DFT results

Hf3SnO8 [Immm, #71] by PBEsol -> hole mass (harmonic mean over directions) 1.830 m_e, shear modulus (Hill average) 100.9 GPa, Young's modulus (Hill average) 262.3 GPa, highest zone-centre vibration of the computed cell 785.0 cm⁻¹, energy of mixing from SnO2 and HfO2 in the P42/mnm structure 16.10 meV/atom, Poisson's ratio (Hill average) 0.300